Computed values

LuTaO4 [#13], iridium-for-lutetium substitution (Ir(Lu)), on 1 of 4 sublattice sites | GGA-PBEsol | calculated widest gap near the Fermi level: 1.758 eV | calculated gap between filled and empty levels: 1.758 eV
Ga2BP3(11-20) surface [#156], 7.3 Å slab | HSE | electron affinity: 4.20 eV
HfTiGe2O8 [#44], neutral germanium monovacancy (V(Ge)) (site 1 of 2), 24-atom host supercell, chemical potentials taken from the elemental phases | GGA-PBEsol (remark: doubtful) | formation energy: 10.79 eV
Mg3RhCu2In3 [P-62m], (10-10) surface, 19.7 Å film | r²SCAN | work function: 4.13 eV
Sb2SSeTe, Pb substituting for Sb (site 4 of 6) in a sheet, 1 in 18 | GGA-PBEsol (remark: doubtful) | work function: 5.50 eV
Ba3Ta2O7 [#139], neutral oxygen monovacancy (V(O)) (site 3 of 3), simulation box of 24 atoms | r²SCAN | density of states within about 0.4 eV of the Fermi level: 0.347 states/eV per atom
Mo2Rh5Co [#38], neutral nitrogen interstitial (N(i)), simulation box of 32 atoms | r²SCAN (remark: doubtful) | net spin moment of the cell: 6.271 μB
Mg2Cd4Y3Ag3 [#44] | optB88-vdW | density of states within about 0.4 eV of the Fermi level: 0.462 states/eV per atom
Sn3Ge4Si5 [#1], neutral germanium monovacancy (V(Ge)) (site 1 of 4), simulation box of 24 atoms | HSEsol | density of states within about 0.4 eV of the Fermi level: 0.140 states/eV per atom
Sc2Pt2Ga, thin (100)-oriented layer, approximately 8 Å thick, indexed in the ordered unit cell, with In on the outermost Ga sites | optPBE-vdW | density of states within about 0.2 eV of the Fermi level: 0.724 states/eV per atom
lithium azide (LiN3) [#12], (010) slab, 11.5 Å slab | r2SCAN+rVV10 | surface energy: 0.37 J/m2
In4GaAl3N8 [#6], scandium-for-indium substitution (Sc(In)) (site 2 of 4), on 1 of 8 sublattice sites | LDA (remark: doubtful: it includes the strain energy of another functional's geometry) | substitution energy: -3.59 eV